AgPbFeF<sub>6</sub> (P4<sub>2</sub>nm, #102) by HSE06 => theoretical minimum direct band gap 3.69 eV, bandgap calculated with spin–orbit coupling (SOC) 3.61 eV
Cr2PaNpO8 (C2) by r²SCAN+U => theoretical minimum direct band gap 1.25 eV, bandgap calculated with spin–orbit coupling (SOC) 1.08 eV
CsSeO<sub>3</sub>F (P2<sub>1</sub>/c, #14) by r²SCAN => theoretical minimum direct band gap 4.50 eV
Tl2CeAg2S4 (C2/m) by HSE06 => theoretical minimum direct band gap 1.87 eV, bandgap calculated with spin–orbit coupling (SOC) 1.44 eV, theoretical minimum vertical band gap in the presence of SOC 1.74 eV